Simulation summary

| Compound | Symmetry | Theory | Calculated band gap [eV] |
|---|---|---|---|
| Tl2CeSe2Cl2 | #139 | HSE | 1.25 |
| CrAsTe | #198 | HSE | 1.04 |
| RaLa2CoS5 | #140 | HSE | 2.49 |
| Cs2FeSnBr6 | #71 | r2SCAN+U+rVV10 | 2.10 |